DFT results

a C dangling bond (backed by three Si) near the interface of SiO2 on the polar faces of 4H-SiC (model 3), 0.8 Å into the 4H-SiC from interface 2, the C face, (000-1), of 4H-SiC against SiO2, total charge 0, reaction: C• + H2 → C-H + H
functional: r²SCAN
remark: one path at one site in one model; the same calculation in HSE06 missed its lab check
energy of the reaction-path starting point relative to the neutral dangling bond and H₂ at infinite separation: 0.18 eV
transition-state energy relative to the isolated neutral dangling bond and gas-phase H₂: 0.39 eV
energy of the final state with respect to the neutral dangling bond plus free H₂: 0.21 eV
reaction energy from isolated reactants to isolated products: 0.20 eV